At the HISS level, a (010)-oriented surface of ScHf2Zr3N6 (C2/m) (9.6 Å thick film) (remark: doubtful: it includes the strain energy of another functional's geometry) shows a surface energy σ of 3.21 J/m^2.